Calculated properties

BaCu11Al2 (Ibam) by r2SCAN → formation energy from the elements -0.10 eV atom⁻¹
Bi31TcAs16S31Cl (Pm) by r²SCAN+rVV10 → formation energy from the elements -0.29 eV atom⁻¹